Simulation summary

According to r²SCAN, LaMgGa [P-62m] (remark: metallic, and in good metals electrons carry most of the heat) has a bulk-to-shear modulus ratio of 1.43, a longitudinal elastic wave velocity (vl) of 4.51 km s⁻¹, a transverse acoustic velocity of 2.72 km s⁻¹, a mean acoustic wave velocity of 3.01 km s⁻¹, a TD of 304 K and a lower limit of lattice thermal conductivity of 0.64 W/(m K).